Simulation summary

* In3 O6 Sc1 [R3], cadmium substitutional on indium (site 2 of 3), 8.33% Cd-doped: DFT (LDA) net spin magnetisation per cell 1 μ_B, maximum local spin moment 0.127 μ_B
* Al1 Na1 S1 Se1 [R3m], (11-20) face, slab thickness = 5.4 Å: PBE0@PBE E_vac − E_CBM 2.17 eV
* B1 Co2 [I4/mcm], selenium substitutional on boron, 1 out of 8: PET-OMat-S (machine-learned potential) substitution energy 2.99 eV
* TiRuNiAl [P4mm]: DFT (LDA) density of states N(E) averaged over approximately E_F ± 0.2 eV 0.386 states/eV per atom, mean magnitude of the group velocity on the Fermi surface 3.585 10⁵ m/s
* Y2Sc3AlN6 [C2/m], (010) surface, 9.7 Å film: PET-OMat-S (machine-learned potential) surface energy per unit area 2.00 J/m²
* Ir1 O2 [P42/mnm]: DFT (LDA) density of states N(E) averaged over approximately E_F ± 0.2 eV 0.446 states/eV per atom
* K4Na4AsPCl2 [Pm], neutral P interstitial, 24-atom cell: DFT-PBEsol maximum host-atom displacement 0.946 Å
* ordered Mg0.5Zn0.5Se [R3m]: DFT (LDA) (remark: doubtful: it includes the strain energy of another functional's geometry) formation energy per atom -0.89 eV atom⁻¹
* Se4 V1 W1 [P-6m2], neutral selenium vacancy (next to 3 W), supercell size: 24 atoms: DFT-r2SCAN density of states N(E) averaged over approximately E_F ± 0.4 eV 0.245 states/eV per atom, spin polarization ratio near the Fermi energy -25.85 %, net spin magnetisation per cell 3.973 μ_B, maximum local spin moment 1.098 μ_B
* GaAlNP [P3m1], under -1% of biaxial strain in the (0001) plane (on the ordered crystal's own axes): DFT-HSE06 calculated energy of the lowest unoccupied state relative to the highest occupied state 0.114 eV
* ordered Hf0.5Ti0.5C [R-3m], phosphorus substitutional on carbon, 1 out of 14: DFT-PBE substitution energy 0.46 eV
* Fe2S3 [R-3c]: DFT-r2SCAN calculated band-gap energy 0.00 eV
* B2 CoAl, neutral cobalt vacancy, supercell size: 32 atoms: DFT-r2SCAN density of states N(E) averaged over approximately E_F ± 0.4 eV 0.363 states/eV per atom
* ordered In0.5Ga0.5N [I-42d], (110) face, slab thickness = 6.8 Å: DFT-r2SCAN E_vac − E_CBM 4.55 eV
* Pb3HgSeTe3 [Amm2], (010) surface, 12.1 Å film: DFT-PBE ionization potential (IP) 4.66 eV
* SiGe2N4 [P21/m], (010) surface, 7.6 Å film: DFT-PBEsol ionization potential (IP) 5.92 eV